DFT results

According to HSE12s, a two-dimensional (2D) nanosheet of Ca2MnI6 has an electron affinity of 2.56 eV.

At the N12-SX level, the (100) surface plane of AgCuIn2Te4 (I-42m, No. 121) (15.8 Å thick film) shows an electron affinity of 4.58 eV.

According to HSE06@PBE, the (001) surface of NaH (Fm-3m) (9.6 Å film) has an electron affinity of 0.87 eV.

According to r²SCAN+D3(BJ), the (010) surface plane of double perovskite MgLa2ZrO6 (5.8 Å thick film) has an electron affinity of 1.69 eV.

According to MGGAC, a two-dimensional (2D) nanosheet of GaS2 (P-1, No. 2) (3 layers thick) has an electron affinity of 3.62 eV.

At the DFT-LDA level, the (100) surface plane of MgTl2SiTe4 (I-42m, No. 121) (4.2 Å thick film) shows an electron affinity of 4.59 eV.

According to r²SCAN+rVV10, the (100) surface plane of CsCuF3 (P4/mbm, No. 127) (6.4 Å thick film) has an electron affinity of 5.40 eV.

According to vdW-DF-cx, the (11-20) surface plane of CsRbAuCl (R3m, No. 160) (12.0 Å thick film) has an electron affinity of 1.43 eV.

At the r2SCAN meta-GGA level, a two-dimensional (2D) nanosheet of MoVPt2Se8 (P2, No. 3) (1L nanosheet) (remark: doubtful) shows an electron affinity of 5.11 eV.

According to HSE06 hybrid DFT, the (100) surface plane of Ba2CaB2S6 (C2/m, No. 12) (5.0 Å thick film) has an electron affinity of 1.46 eV.

According to r²SCAN+rVV10, the (110) surface plane of AcSCl (F-43m, No. 216) (12.3 Å thick film) has an electron affinity of 1.53 eV.

According to r²SCAN+rVV10, the (001) surface plane of B-type Y2O3 (14.0 Å thick film) has an electron affinity of 1.40 eV. In the lab, Y2O3 (Ia-3) shows an electron affinity of 1.84 eV.

According to HSE12, a two-dimensional (2D) nanosheet of GeP (R3m, No. 160) (2 layers thick) has an electron affinity of 4.20 eV.

According to HSE06 hybrid DFT, the (010) surface plane of MgCd3S2Te2 (Cm, No. 8) (10.9 Å thick film) has an electron affinity of 3.61 eV.

According to N12, a two-dimensional (2D) nanosheet of Sn2S3Te has an electron affinity of 5.06 eV.

At the r2SCAN meta-GGA level, the (110) surface plane of NbSeI (F-43m, No. 216) (9.4 Å thick film) shows an electron affinity of 4.92 eV.

According to r2SCAN meta-GGA, the (110) surface plane of In2AlAs3 (Cmc2_1, No. 36) (4.1 Å thick film) has an electron affinity of 3.36 eV.

At the HSE06 hybrid DFT level, a two-dimensional (2D) nanosheet of Pt3Se4Te2 (remark: doubtful) shows an electron affinity of 3.60 eV.

According to r2SCAN meta-GGA, a (11-20)-cut slab of SrAlSiH (thickness of about 8 Å, with substitution of the outermost H by Cl) has an electron affinity of 3.56 eV.

According to DFT (PBEsol), the (10-10) surface plane of BeZn2STe2 (P6_3mc, No. 186) (6.9 Å thick film) has an electron affinity of 3.56 eV.

At the HSE12s level, a sheet of Mg2Al2Se5 (P-3m1) (1 layer) shows an electron affinity of 3.11 eV.

At the rVV10 level, the (010) surface plane of SnGe4Te5 (Cm, No. 8) (8.4 Å thick film) shows an electron affinity of 4.16 eV.

According to r2SCAN meta-GGA, a Sn substitutional on Sb (SnSb) in a sheet of BiSbSeTe2 (substitution level 1/7) (remark: doubtful) has an electron affinity of 4.90 eV.

At the r²SCAN+rVV10 level, a two-dimensional (2D) nanosheet of Pt3TeS4Se (R3, No. 146) (1L nanosheet) (remark: doubtful) shows an electron affinity of 4.01 eV.